Computed values

r²SCAN predicts that a Cd-on-Pd substitution (11-fold site) in Pd2Si in P31m (sublattice concentration 1/18) has a density of states within about 0.4 eV of the Fermi level of 0.157 states/eV per atom.
optB88-vdW gives a neutral Mo vacancy in ZrV4Mo in F-43m (24-atom cell) a density of states within about 0.4 eV of the Fermi level of 1.363 states/eV per atom.
r²SCAN gives a Zn-on-Mn substitution in CrMnPd6 in P4/mmm (sublattice concentration 1/4) a density of states within about 0.4 eV of the Fermi level of 1.057 states/eV per atom, a spin polarisation near the Fermi level of 23.38 %, a net spin moment of the cell of 27.58 μB and a largest spin moment on one atom of 4.327 μB.
HSE06 gives a Pb-on-Al substitution in H-phase Ti2AlC (x_Pb = 12.5%) a density of states within about 0.4 eV of the Fermi level of 0.248 states/eV per atom.
HSE06 gives a neutral Sc-on-Cu antisite in Sc2ZrNiCu2Al3 in Amm2 (36 atoms per supercell) a density of states within about 0.4 eV of the Fermi level of 0.499 states/eV per atom.
r²SCAN gives an Al-on-In substitution (next to 3 Cu and 7 Ni) in Ni5Cu3In4 in P2/m (sublattice concentration 1/8) a density of states within about 0.4 eV of the Fermi level of 0.497 states/eV per atom.
HISS predicts that a Sn-on-Al substitution (6-fold site) in Sc3Cu2Al7 in C2/m (sublattice concentration 1/21) has a density of states within about 0.4 eV of the Fermi level of 0.287 states/eV per atom.
r2SCAN+D3(BJ)-ATM gives a Se-on-Br substitution in VBr2I in Cmcm (sublattice concentration 1/16) (remark: doubtful: the cells may differ in a second way, such as a distortion that only some of them made, so their differences needn't come from the stated change) a density of states within about 0.4 eV of the Fermi level of 0.337 states/eV per atom and a spin polarisation near the Fermi level of 98.30 %.
LDA predicts that a neutral Ti-on-Zr antisite (site 3 of 3) in Zr5Ti3N8 in P2/m (32 atoms per supercell) has a density of states within about 0.4 eV of the Fermi level of 0.393 states/eV per atom.
HSE12s predicts that an Al-on-Zn substitution (4-fold site) in Ba3Zn4Si4 in C2/m (sublattice concentration 1/12) has a density of states within about 0.4 eV of the Fermi level of 0.255 states/eV per atom.
PBEsol predicts that La2PtAl in R3m has a density of states within about 0.4 eV of the Fermi level of 0.711 states/eV per atom.
HSEsol gives Mg5Zr3Ta in Imm2 a density of states within about 0.4 eV of the Fermi level of 0.480 states/eV per atom and an energy of mixing from Mg5Zr4 and Mg5Ta4 in the I4/mmm structure of 13.23 meV/atom.
r2SCAN+rVV10 predicts that Co2Al2Si in P-3m1 has a density of states within about 0.4 eV of the Fermi level of 0.558 states/eV per atom.
PBEsol gives a Cl-on-O substitution (5-fold site) in orthorhombic CaVO3 in Pnma (x_Cl = 4.17%) (remark: doubtful: the cell isn't fully relaxed) a density of states within about 0.4 eV of the Fermi level of 0.391 states/eV per atom, a spin polarisation near the Fermi level of -2.51 %, a net spin moment of the cell of 0.468 μB and a largest spin moment on one atom of 0.486 μB.
OFR2 gives Ta3MoS6Se2 in Imm2 a density of states within about 0.4 eV of the Fermi level of 0.529 states/eV per atom.
LDA (VWN) predicts that Cr substituting for Pt in PtIn2 in Fm-3m (1 in 8) has a density of states within about 0.4 eV of the Fermi level of 0.439 states/eV per atom, a spin polarisation near the Fermi level of -0.85 %, a net spin moment of the cell of 3.428 μB and a largest spin moment on one atom of 3.235 μB.